DFT results

We ran vdW-DF3-opt2 on orthorhombic ScHfGe₄ (Amm2, no. 38) and found that its density of states within about 0.2 eV of the Fermi energy is 0.298 states/eV per atom.
When the monoclinic Sc₅GeTe₅ (1 0 0) surface (C2/m, no. 12) (slab thickness = 6.0 Å) is calculated with SG4, the density of states within about 0.2 eV of the Fermi energy is 0.672 states/eV per atom.
When the orthorhombic V₂HfMoO₈ (0 1 0) surface (Cmm2, no. 35) (slab thickness = 10.0 Å) is calculated with HSE, the density of states within about 0.2 eV of the Fermi energy is 0.100 states/eV per atom, the spin polarization near the Fermi level is 100 % and the maximum site-projected spin moment is 1.526 μB.
We ran GGA-PBEsol on the (110) surface of IrCoGe2 (P4/mmm) (6.2 Å film) and found that its density of states within about 0.2 eV of the Fermi energy is 0.831 states/eV per atom, its spin polarization near the Fermi level is -28.63 % and its maximum site-projected spin moment is 0.506 μB.
When the tetragonal AuAg₈ (1 0 0) surface (I4/mmm, no. 139) (slab thickness = 12.9 Å) is calculated with GAM (remark: doubtful), the density of states within about 0.2 eV of the Fermi energy is 0.262 states/eV per atom.
We ran SCAN+rVV10 on the (110) surface of Hf3Se4 (C2/m) (13.7 Å film) and found that its density of states within about 0.2 eV of the Fermi energy is 0.465 states/eV per atom.
We ran r²SCAN on the monoclinic Rh₂CuAl₈ (0 1 0) surface (C2/m, no. 12) (slab thickness = 20.4 Å) and found that its density of states within about 0.2 eV of the Fermi energy is 0.321 states/eV per atom.
We ran r²SCAN on the orthorhombic Zr₃ZnN (1 1 0) surface (Cmcm, no. 63) (slab thickness = 6.4 Å) and found that its density of states within about 0.2 eV of the Fermi energy is 1.001 states/eV per atom.
We ran r²SCAN on UAs (Fm-3m) and found that its density of states within about 0.2 eV of the Fermi energy is 1.932 states/eV per atom, its average electron speed at the Fermi level is 1.504 10⁵ m/s, its spin polarization near the Fermi level is 77.84 % and its maximum site-projected spin moment is 2.330 μB. Experiment gives UAs (Fm-3m) an ordered moment of 2.2 μB (NaCl type, for U, low-temperature f1A magnetic phase, neutron diffraction).
We ran GGA-PBEsol on tetragonal Ca₃Zn₂Ga (P4/mmm, no. 123) and found that its density of states within about 0.2 eV of the Fermi energy is 0.524 states/eV per atom, its Voigt–Reuss–Hill shear modulus is 26.90 GPa, its VRH Young's modulus is 65.65 GPa, its elastic stiffness c11 is 58.20 GPa, its elastic stiffness c12 is 31.69 GPa and its elastic stiffness c13 is 26.83 GPa.
We ran MS-B86bl on the tetragonal Hf₂Ge (1 0 1) surface (I4/mcm, no. 140) (slab thickness = 10.2 Å) and found that its density of states within about 0.2 eV of the Fermi energy is 0.630 states/eV per atom.
We ran HSE03 on a slab cut parallel to the (010) plane of SrAg₂In₅ (~12 Å thick, indexed on the ordered crystal's axes, outermost In replaced by Tl) (remark: doubtful) and found that its density of states within about 0.2 eV of the Fermi energy is 0.408 states/eV per atom.
When the (001) surface of Ta2Ru (I4/mmm) (14.5 Å film) is calculated with GGA-PBEsol, the density of states within about 0.2 eV of the Fermi energy is 1.164 states/eV per atom.
We ran GGA-PBEsol on the tetragonal V₂NiCu (1 1 0) surface (P4/mmm, no. 123) (slab thickness = 3.5 Å) and found that its density of states within about 0.2 eV of the Fermi energy is 1.698 states/eV per atom.
When the tetragonal Zr₅Se₄ (1 1 0) surface (I4/m, no. 87) (slab thickness = 21.9 Å) is calculated with GGA-PBEsol, the density of states within about 0.2 eV of the Fermi energy is 0.570 states/eV per atom.
We ran v2-sregTM on the cubic Li₂PtAl (1 1 0) surface (F4̄3m, no. 216) (slab thickness = 6.4 Å) and found that its density of states within about 0.2 eV of the Fermi energy is 0.419 states/eV per atom.
We ran r2SCAN+D3(BJ)-ATM+SOC on the hexagonal SrPdP (112̄0) surface (P6̄m2, no. 187) (slab thickness = 8.2 Å) and found that its density of states within about 0.2 eV of the Fermi energy is 0.647 states/eV per atom.
We ran GGA-PBEsol on MgTi2Ga2 (P4/mbm) and found that its density of states within about 0.2 eV of the Fermi energy is 0.656 states/eV per atom, its Voigt–Reuss–Hill shear modulus is 74.27 GPa, its VRH Young's modulus is 180.4 GPa, its elastic stiffness c11 is 186.7 GPa, its elastic stiffness c12 is 45.60 GPa and its elastic stiffness c13 is 84.52 GPa.
When a two-dimensional crystal of monoclinic PtSe₄ (P2₁/c, no. 14) (1-layer) is calculated with LDA, the density of states within about 0.2 eV of the Fermi energy is 0.470 states/eV per atom.
We ran HSE on the (11-20) surface of NiCu3Al3 (R3m) (5.4 Å film) and found that its density of states within about 0.2 eV of the Fermi energy is 0.307 states/eV per atom.
We ran GGA-PBEsol on the tetragonal Ru₄AuAl₅ (1 1 0) surface (P4/mmm, no. 123) (slab thickness = 4.3 Å) and found that its density of states within about 0.2 eV of the Fermi energy is 1.242 states/eV per atom.
When the tetragonal Sc₅Ru₄In (1 1 0) surface (P4/mmm, no. 123) (slab thickness = 4.5 Å) is calculated with LDA (remark: doubtful), the density of states within about 0.2 eV of the Fermi energy is 0.770 states/eV per atom.
When the (10-10) surface of Zr3IrGa5 (P-62m) (5.7 Å film) is calculated with r²SCAN, the density of states within about 0.2 eV of the Fermi energy is 0.565 states/eV per atom.
When the monoclinic Mg₇In₂Ga₂ (1 0 0) surface (C2/m, no. 12) (slab thickness = 3.4 Å) is calculated with HSE, the density of states within about 0.2 eV of the Fermi energy is 0.518 states/eV per atom.
We ran GGA-PBEsol on monoclinic Na₆CdGe₂ (C2/m, no. 12) and found that its density of states within about 0.2 eV of the Fermi energy is 0.138 states/eV per atom, its Voigt–Reuss–Hill shear modulus is 8.72 GPa, its VRH Young's modulus is 22.41 GPa, its Poisson's ratio (Voigt–Reuss–Hill average) is 0.284, its polycrystalline P-wave velocity is 3.209 km/s and its speed of sound (shear waves, polycrystal) is 1.762 km/s.
When the (101) surface of TaV2W3 (P4/mmm) (11.8 Å film) is calculated with r2SCAN-L, the density of states within about 0.2 eV of the Fermi energy is 0.870 states/eV per atom.
We ran HSE on the (110) surface of HfPdAgIn (F-43m) (7.0 Å film) (remark: doubtful) and found that its density of states within about 0.2 eV of the Fermi energy is 0.600 states/eV per atom.
We ran r²SCAN on a slab cut parallel to the (100) plane of Ta₄Co₅ (t_film ≈ 12 Å, surface ∥ parent {110}_cubic) and found that its density of states within about 0.2 eV of the Fermi energy is 0.903 states/eV per atom.
When the (100) surface of Ru4Rh5 (I4/mmm) (8.0 Å film) is calculated with vdW-DF3-opt1, the density of states within about 0.2 eV of the Fermi energy is 1.299 states/eV per atom.
When a slab cut parallel to the (100) plane of Sc₄FeCo₃ (t_film ≈ 9 Å, surface ∥ parent {110}_cubic) is calculated with HSE, the density of states within about 0.2 eV of the Fermi energy is 0.376 states/eV per atom, the spin polarization near the Fermi level is -33.46 % and the maximum site-projected spin moment is 2.566 μB.
We ran HSE on the monoclinic Ti₃InN (1 0 0) surface (C2/m, no. 12) (slab thickness = 8.9 Å) and found that its density of states within about 0.2 eV of the Fermi energy is 0.582 states/eV per atom.
When the (001) surface of Ag2In (Cmcm) (12.0 Å film) is calculated with OFR2, the density of states within about 0.2 eV of the Fermi energy is 0.290 states/eV per atom.